DFT results

When Ca2SiO4 (Pbam, #55) is calculated with a search for surface states (r2SCAN) (remark: a learned potential puts a cut that couldn't be used 0.34 J/m² lower; the crystal distorts in a learned potential), the calculated reach of empty surface states into the gap is 2.51 eV, the calculated reach of filled surface states into the gap is 0.00 eV and the calculated part of the gap that surface states fill is 2.51 eV.

We ran a search for surface states (r2SCAN+rVV10) on AgCu3In4Te8 (P1) (remark: may differ on a face or cut of like energy; a narrow gap among heavy atoms, without spin-orbit coupling) and found that its calculated reach of empty surface states into the gap is 0.00 eV, its calculated reach of filled surface states into the gap is 0.00 eV and its calculated part of the gap that surface states fill is 0.00 eV.

We ran a search for surface states (r2SCAN) on In7GaO12 (C2/c, #15) (remark: may differ on a face or cut of like energy) and found that its calculated reach of empty surface states into the gap is 0.00 eV, its calculated reach of filled surface states into the gap is 0.33 eV and its calculated part of the gap that surface states fill is 0.33 eV.

When γ-In2Se3 (P61) is calculated with a search for surface states (r2SCAN+rVV10) (remark: may differ on a face or cut of like energy; a learned potential puts a cut that couldn't be used 0.12 J/m² lower), the calculated reach of empty surface states into the gap is 0.00 eV, the calculated reach of filled surface states into the gap is 0.21 eV and the calculated part of the gap that surface states fill is 0.21 eV.

We ran a search for surface states (r2SCAN) on Mg2GaPN4 (I-4, #82) and found that its calculated reach of empty surface states into the gap is 0.94 eV, its calculated reach of filled surface states into the gap is 1.09 eV and its calculated part of the gap that surface states fill is 2.03 eV.

We ran a search for surface states (r2SCAN) on Ca2V2O7 (P-1, #2) (remark: may differ on a face or cut of like energy) and found that its calculated reach of empty surface states into the gap is 0.05 eV, its calculated reach of filled surface states into the gap is 0.24 eV and its calculated part of the gap that surface states fill is 0.29 eV.

We ran a search for surface states (r2SCAN) on Cd2Ge2As3P (C2, #5) (remark: may differ on a face or cut of like energy) and found that its calculated reach of empty surface states into the gap is 0.00 eV, its calculated reach of filled surface states into the gap is 0.00 eV and its calculated part of the gap that surface states fill is 0.00 eV.

When Ga8O5(BO4)(BO3)3 (Cm) is calculated with a search for surface states (r2SCAN), the calculated reach of empty surface states into the gap is 0.28 eV, the calculated reach of filled surface states into the gap is 0.12 eV and the calculated part of the gap that surface states fill is 0.39 eV.